Computed values

beta-Si3N4 (P63/m), Y on Si's site, charge -2, spin 1/2, about Cs symmetry, nucleus: Y with 5 N at 2.11 to 2.75 Å, part of the defect and with the most spin
functional: PBEsol on HSE06 geometries
remark: this charge is never the stable one
net spin on the atom (in its Voronoi cell): 0.217 electrons

Ga-substituted polar orthorhombic Hf0.5Zr0.5O2 with Ga on 6.25% of cation sites and 1.56% of the O sites vacant to compensate it, (001) film, +2% biaxial strain, Hf15Zr15Ga2O63 SQS cell, single domain, axis 1 = long axis, axis 3 ∥ P (fluorite reference)
functional: r2SCAN+rVV10
remark: not checked against measurements
elastic constant C44: 74 GPa
elastic constant C55: 47 GPa
elastic constant C66: 83 GPa

the second transition state in the aqueous cleavage of the Si-N bond of Si(NH2)(OH)2-NH2 (a cluster model of silicon nitride) by OH⁻, 3 further explicit waters, etchant at 1 mol/L, associative path; at this point: H transfer
functional: B3LYP-D4/C-PCM
Si-N distance (bond to the leaving group): 1.756 Å
magnitude of the imaginary frequency: 827 cm-1

amorphous In2O3, O atom (bonded to 3 In; 2.69 Å from the defect) at an O vacancy (charge 0; the missing O was bonded to 4 In; nearest metals In at 1.8 Å, In at 2.0 Å, In at 2.6 Å, In at 3.0 Å and In at 3.7 Å)
functional: LAK on r2SCAN geometries
remark: such values missed their lab check; a learned potential made the glass; it may ionize in a larger cell
quadrupole coupling C_Q of ¹⁷O: 5.81 MHz

HfO2/SiO2 on Si(001) (model 2), O atom (bonded to 2 Si at 1.62 to 1.64 Å with an angle of 142°; 0.2 Å into the amorphous HfO2 from the SiO2/HfO2 interface nearest the channel's lower face) in a stack
functional: PBEsol ΔSCF on HSE06 geometries
remark: atoms' shifts narrowly missed their lab check; one small model of the interface; includes this model's interface dipole
core-level O 1s binding-energy shift (relative to the mean line inside the amorphous SiO2 on the channel's upper face): -0.35 eV
initial-state part of the O 1s shift (relative to the mean line inside the amorphous SiO2 on the channel's upper face): -0.35 eV
final-state (screening) part of the O 1s shift (relative to the mean line inside the amorphous SiO2 on the channel's upper face): 0.00 eV

m-phase HfO2(001) on an amorphous SiO2 layer, Hf atom (bonded to 7 O at 2.05 to 2.27 Å; 2.6 Å from the defect's centre; 1.0 Å into the monoclinic HfO2 from the interface) at an O vacancy with added 2 H (charge +4; 0.9 Å into the amorphous SiO2 from the interface) in a stack
functional: r2SCAN ΔSCF on HSE06 geometries
remark: atoms' shifts narrowly missed their lab check; one small model of the interface; includes a wider rearrangement of the stack; atoms move off their sites; the passivant doesn't stay bonded at the defect; the defect has rebonded away from its first site; the frozen core made Hf's shifts 21% too large in test molecules
core-level Hf 4f binding-energy shift (relative to the mean line inside the monoclinic HfO2 without the defect): 1.49 eV

gaseous ZnEtCl, name: chloro(ethyl)zinc
functional: B2GP-PLYP-D3(BJ)//ωB97X-D3(BJ)
vertical ionization energy: 10.21 eV

zinc-blende Si0.5Ge0.5, Mn dopant on a Si site, ordered compound, not a random alloy, M_tot(q = 0) = 3 μB, M_tot(q = -1) = 4 μB
functional: HSE06
remark: may be a broken-symmetry spin state; such values missed their lab check
emission width at 0 K (electron capture at charge 0): 0.08 eV
emission width at 0 K (hole capture at charge -1): 0.06 eV

TS3 for In–O bond cleavage in In(OH)2(H2O)-OIn(OH)2(H2O) (In2O3 cluster model) by aqueous HF2⁻, 3 further explicit waters, etchant at 1 mol/L, a path on which the metal first binds the new group; at this point: In-O breaks
functional: B3LYP-D4/C-PCM
In-O distance (bond to the leaving group): 3.007 Å
magnitude of the imaginary frequency: 102 cm-1

amorphous Ga-Zn oxide (Ga:Zn = 5:1), O atom (bonded to 2 Ga and 1 Zn at 1.83 to 2.07 Å), defect-free, quenched sample 2
functional: r2SCAN
remark: such values missed their lab check; a learned potential made the glass
quadrupole coupling C_Q of ¹⁷O: 5.04 MHz
field-gradient asymmetry η: 0.15

a-InGaZnO4 (cooling rate 3 K/ps), 14 non-hydroxyl O atoms (those within 4 Å of the defect) at interstitial H (charge +1; as a hydroxyl; nearest metals Ga at 2.3 Å, Ga at 2.4 Å, In at 2.6 Å, Ga at 3.0 Å and Ga at 3.0 Å)
functional: r2SCAN
remark: not checked against measurements; a learned potential made the glass; without the cell's charged background, about 0.2 eV higher per unit of positive charge
mean initial-state O 1s binding-energy shift (relative to the same atoms without the defect): 0.13 eV

an O vacancy near the interface of amorphous Al2O3 on bixbyite In2O3(001), 0.0 Å into the bixbyite In2O3 from interface 1, total charge 0, reaction: the O vacancy + H2 → 2 H on its cations
functional: HSE06
remark: one path at one site in one model; not checked against measurements
energy of the initial state relative to the neutral site alone and H2 in the gas: 0.31 eV
energy of the transition state relative to the neutral site alone and H2 in the gas: 1.19 eV
energy of the final state relative to the neutral site alone and H2 in the gas: 0.20 eV

hydroxylated α-Al2O3(0001) surface with 15.3 bridging OH groups per nm², S atom (in C2H5S; bonded to C, and to Al of the surface; accepting 2 H bonds from O) of the adsorbed product of the step OH* + EtSH → SEt* + H2O, at a coverage of 0.73/nm²
functional: r2SCAN ΔSCF on r2SCAN+rVV10 geometries
remark: its lab check passed, but had no case like this; the product may have lower forms
core-level S 2p3/2 binding energy (from the vacuum level of the adsorbate-free surface, calibrated to one measured line): 165.31 eV

amorphous In-Ga-Zn oxide (In:Ga:Zn = 1:3:2), Ga atom (bonded to 4 O at 1.79 to 1.91 Å), defect-free, quenched sample 5
functional: r2SCAN with semicore states
remark: such values missed their lab check; a learned potential made the glass
quadrupole coupling C_Q of ⁷¹Ga: 24.4 MHz

clean (110) surface of molybdenum, HfCl4 adsorbed on a full inhibitor layer of ethanol (bound by EtOH → C2H5O* + ½ H2; 5.9 per nm²), less one molecule per cell,, lateral cell area: 1.54 nm²
functional: optB88-vdW//r2SCAN+rVV10
remark: not checked against measurements; it binds more strongly between the inhibitors; its electronic state is in doubt; the reference layer relaxed to a lower form
molecular adsorption energy (negative if bound): -0.48 eV

the reaction Sc(N(CH3)2)* + H* → Sc* + HN(CH3)2* on Al/Sc-terminated Al3Sc(111)
functional: rev-vdW-DF2
remark: this method missed its lab check; the saddle is only one stage's, and another may be higher; DFT didn't follow the whole path
activation barrier from the separately adsorbed reactants: 1.23 eV